Simulation summary

La6CO5 (C2/m), neutral O interstitial, 36-atom cell
functional: v2-sregTM
density of electronic states g(E) within roughly 0.4 eV on either side of the Fermi level: 0.326 states/eV per atom